Simulation summary

HgLi9 (space group R-3m) by r2SCAN => net magnetic moment 0.00 μB per atom
SnTh2SmC (space group P4/mmm) by r2SCAN (remark: 4f moments left out) => net magnetic moment 0.00 μB per atom
Ag2SrSb2 (space group C2/m) by PBEsol => net magnetic moment 0.00 μB per atom
SnTiNi2 (space group Fm-3m) by r2SCAN => net magnetic moment 0.00 μB per atom
Ni5Ta3P4 (space group Pm) by r2SCAN => net magnetic moment 0.00 μB per atom
CuAc2CsS4 (space group Cmcm) by r2SCAN => net magnetic moment 0.00 μB per atom
RhLiCs2Cl6 (space group Fm-3m) by r²SCAN+rVV10 => net magnetic moment 0.00 μB per atom
WTe2Br (space group Pmmn) by r²SCAN+rVV10 => net magnetic moment 0.00 μB per atom
LuI3 (lutetium iodide) (space group P63/mmc) by r²SCAN+D4 => net magnetic moment 0.00 μB per atom
Rb2PtCl6 (rubidium hexachloroplatinate) (space group Fm-3m) by r²SCAN+rVV10 => net magnetic moment 0.00 μB per atom
Cs2S2 (dicesium disulfide) (space group Pbam) by r²SCAN+rVV10 => net magnetic moment 0.00 μB per atom
LaMgCuP2 (space group P3m1) by r2SCAN => net magnetic moment 0.00 μB per atom
GaBi3Se6 (space group I41/amd) by r²SCAN+rVV10 => net magnetic moment 0.00 μB per atom
Bi5Ni3K (space group P6/mmm) by r2SCAN => net magnetic moment 0.00 μB per atom
MgTb2BaO5 (space group I4/mcm) by r2SCAN (remark: 4f moments left out) => net magnetic moment 0.00 μB per atom
SnAg2BaSb (space group I4mm) by PBEsol => net magnetic moment 0.00 μB per atom